When Lu2Sn (P6_3/mmc) is calculated with PBEsol, the in-plane ρλ product is 17.65 10⁻¹⁶ Ω m², the ρ0λ along c is 6.496 10⁻¹⁶ Ω m², the Poisson's ratio (Voigt–Reuss–Hill average) is 0.314, the longitudinal acoustic velocity (polycrystalline average) is 3.173 km/s, the transverse elastic wave velocity in the polycrystal is 1.653 km/s and the Debye characteristic temperature from elastic data is 189.3 K.

We ran optB88-vdW on PdAuZn (I4mm) and found that its in-plane ρλ product is 11.55 10⁻¹⁶ Ω m² and its ρ0λ along c is 9.808 10⁻¹⁶ Ω m².

We ran r2SCAN on NbRuZn2 (P4/mmm) and found that its in-plane ρλ product is 6.239 10⁻¹⁶ Ω m² and its ρ0λ along c is 12.30 10⁻¹⁶ Ω m².

When Ga2SbN2As (P3m1) is calculated with PBEsol, the in-plane ρλ product is 24.34 10⁻¹⁶ Ω m², the ρ0λ along c is 631.6 10⁻¹⁶ Ω m², the Poisson's ratio (Voigt–Reuss–Hill average) is 0.328, the longitudinal acoustic velocity (polycrystalline average) is 4.807 km/s, the transverse elastic wave velocity in the polycrystal is 2.434 km/s and the Debye characteristic temperature from elastic data is 315.3 K.

When body-centered cubic Na (-1.5% biaxial strain in the (111) plane) is calculated with PBEsol, the in-plane ρλ product is 13.78 10⁻¹⁶ Ω m², the ρ0λ along c is 13.81 10⁻¹⁶ Ω m² and the avg. in-plane stress (+ = tension) is -0.224 GPa.

We ran r2SCAN on NbZn2Mg (P4/mmm) and found that its in-plane ρλ product is 15.59 10⁻¹⁶ Ω m² and its ρ0λ along c is 14.11 10⁻¹⁶ Ω m².

We ran r2SCAN on Mo2Zn (P-3m1) and found that its in-plane ρλ product is 12.19 10⁻¹⁶ Ω m² and its ρ0λ along c is 17.37 10⁻¹⁶ Ω m².

When BaCaCuAl (R3m) (on the lattice of BaCaCuGa) is calculated with r2SCAN, the in-plane ρλ product is 23.09 10⁻¹⁶ Ω m² and the ρ0λ along c is 27.06 10⁻¹⁶ Ω m².

We ran PBEsol on BaLa2Zn3 (P4/mmm) and found that its in-plane ρλ product is 15.51 10⁻¹⁶ Ω m², its ρ0λ along c is 19.37 10⁻¹⁶ Ω m², its Poisson's ratio (Voigt–Reuss–Hill average) is 0.258, its longitudinal acoustic velocity (polycrystalline average) is 3.423 km/s, its transverse elastic wave velocity in the polycrystal is 1.956 km/s and its Debye characteristic temperature from elastic data is 215.6 K.

We ran PBEsol on Hf2In2N (R-3m) and found that its in-plane ρλ product is 15.44 10⁻¹⁶ Ω m², its ρ0λ along c is 19.73 10⁻¹⁶ Ω m², its Poisson's ratio (Voigt–Reuss–Hill average) is 0.275, its longitudinal acoustic velocity (polycrystalline average) is 4.331 km/s, its transverse elastic wave velocity in the polycrystal is 2.413 km/s and its Debye characteristic temperature from elastic data is 303.8 K.

We ran PBEsol on CuO (P4_2/mmc) (-2.4% uniaxial strain along [001]) and found that its in-plane ρλ product is 15.76 10⁻¹⁶ Ω m², its ρ0λ along c is 8.191 10⁻¹⁶ Ω m², its ΔE vs. the undeformed cell is 4.542 meV per atom and its longitudinal stress in uniaxial tension (+) or compression (−) is -5.728 GPa.

When BaAlAu2Zn (I-4m2) is calculated with PBEsol, the in-plane ρλ product is 10.87 10⁻¹⁶ Ω m², the ρ0λ along c is 26.54 10⁻¹⁶ Ω m², the Poisson's ratio (Voigt–Reuss–Hill average) is 0.390, the longitudinal acoustic velocity (polycrystalline average) is 3.118 km/s, the transverse elastic wave velocity in the polycrystal is 1.327 km/s and the Debye characteristic temperature from elastic data is 158.7 K.

We ran PBEsol on VW2N3 (R32) and found that its in-plane ρλ product is 7.202 10⁻¹⁶ Ω m², its ρ0λ along c is 5.982 10⁻¹⁶ Ω m², its Poisson's ratio (Voigt–Reuss–Hill average) is 0.251, its longitudinal acoustic velocity (polycrystalline average) is 7.274 km/s, its transverse elastic wave velocity in the polycrystal is 4.195 km/s and its Debye characteristic temperature from elastic data is 654.5 K.

When Hf2VPt (P4/mmm) is calculated with r2SCAN, the in-plane ρλ product is 7.138 10⁻¹⁶ Ω m² and the ρ0λ along c is 13.45 10⁻¹⁶ Ω m².

We ran PBEsol on RhPd (P-3m1) and found that its in-plane ρλ product is 4.870 10⁻¹⁶ Ω m² and its ρ0λ along c is 5.726 10⁻¹⁶ Ω m².

When HfZrMo2 (P4/mmm) is calculated with r2SCAN, the in-plane ρλ product is 4.526 10⁻¹⁶ Ω m² and the ρ0λ along c is 4.227 10⁻¹⁶ Ω m².